Calculated properties

| formula | functional | remark | result |
|---|---|---|---|
| P63mc InN(11-20) on P3121 BaZnO2(01-12) | r²SCAN+rVV10 | - | work of separation 1.74 J/m²; shortest distance across 1.98 Å; interface dipole 0.450 eV |
| Pm-3m TmIn3(100) on Fm-3m Cu(100), fit 2 | r²SCAN+rVV10 | - | work of separation 2.50 J/m²; shortest distance across 2.52 Å; contact potential -0.969 eV |
| LiF(100) on a rhombohedral MoS2(0001) substrate | r²SCAN+rVV10 | - | work of separation 0.308 J/m²; shortest distance across 2.96 Å; interface dipole -0.0639 eV |
| RuAl(100) on a BaZrO3(100) substrate | r²SCAN+rVV10 | this method failed a lab check: work of separation | work of separation 3.02 J/m² |
| AlN(0001)A on a cubic GaN(111)B substrate, coincidence cell 3 | r²SCAN+rVV10 | - | work of separation 5.96 J/m²; shortest distance across 1.90 Å; interface dipole 0.217 eV |
| A15 W(111) on an YVO4(100) substrate | r²SCAN+rVV10 | this method failed a lab check: work of separation | work of separation 2.07 J/m² |
| CaSe(100) on an YCuO2(11-20) substrate | r²SCAN+rVV10 | - | work of separation 0.983 J/m²; shortest distance across 2.48 Å; interface dipole 1.29 eV |
| Ag(111)/TiN(001) (rock salt type) | r²SCAN+rVV10 | - | work of separation 1.40 J/m²; work of adhesion (at most twice the metal's surface energy) 1.40 J/m²; contact angle 82.6 degrees; spacing 2.75 Å |
| t-ZrO2(101) on a GaS(0001) substrate | r²SCAN+rVV10 | - | work of separation 0.464 J/m²; shortest distance across 3.06 Å; interface dipole 0.694 eV |
| BaO(100) on a ThOS(001) substrate | r²SCAN+rVV10 | - | work of separation 0.527 J/m²; shortest distance across 3.22 Å; interface dipole -1.37 eV |
| Nd2O2Te(103) on a PbS(100) substrate | r²SCAN+rVV10 | - | work of separation 0.893 J/m²; shortest distance across 2.45 Å; interface dipole -0.250 eV |
| KCl(110) on a BaSiN2(010) substrate | r²SCAN+rVV10 | - | work of separation 0.410 J/m²; shortest distance across 2.85 Å; interface dipole 0.741 eV |
| BaF2(110) on a CuInO2(01-12) substrate | r²SCAN+rVV10 | - | work of separation 0.833 J/m²; shortest distance across 2.13 Å; interface dipole -1.18 eV |
| P63mc CdS(11-20) on R-3m RbYS2(10-14), fit 2 | r²SCAN+rVV10 | - | work of separation 0.486 J/m²; shortest distance across 2.51 Å; interface dipole 1.16 eV |
| Ni(001)/Sr-terminated SrHfO3(101) (orthorhombic perovskite type) | r²SCAN+rVV10 | this method failed a lab check: a work of adhesion's change between two substrates | work of separation 1.45 J/m²; work of adhesion (at most twice the metal's surface energy) 1.45 J/m²; contact angle 120 degrees |
| ZrB2(10-11) on a monoclinic HfO2(11-1) substrate | r²SCAN+rVV10 | this method failed a lab check: work of separation | work of separation 1.64 J/m² |
| LiCl(100) on a Ba2OTe(001) substrate, coincidence cell 2 | r²SCAN+rVV10 | - | work of separation 0.282 J/m²; shortest distance across 2.89 Å; interface dipole 0.0459 eV |
| cubic CdS(110) on a PbZrO3(100) substrate, coincidence cell 2 | r²SCAN+rVV10 | - | work of separation 0.597 J/m²; shortest distance across 2.25 Å; interface dipole 0.622 eV |
| SiTe2(0001) on a hexagonal BN(0001) substrate, coincidence cell 2 | r²SCAN+rVV10 | this method failed a lab check: work of separation | work of separation 0.312 J/m² |
| Ni3Sn4(100) on a Sb2S3(101) substrate | r²SCAN+rVV10 | this method failed a lab check: work of separation | work of separation 1.68 J/m² |
| ZnSe(110) on a CaCN2(11-20) substrate, coincidence cell 2 | r²SCAN+rVV10 | - | work of separation 0.773 J/m²; shortest distance across 2.08 Å; interface dipole 2.11 eV |
| AcH2(111) on a LiCl(100) substrate | r²SCAN+rVV10 | this method failed a lab check: work of separation | work of separation 0.518 J/m² |
| PdS(001) on a Cu2CdGeTe4(001) substrate | r²SCAN+rVV10 | - | work of separation 1.07 J/m²; shortest distance across 2.19 Å; interface dipole 0.117 eV |
| CaO2(001) on an InP(110) substrate | r²SCAN+rVV10 | - | work of separation 1.16 J/m²; shortest distance across 1.56 Å; interface dipole -0.677 eV |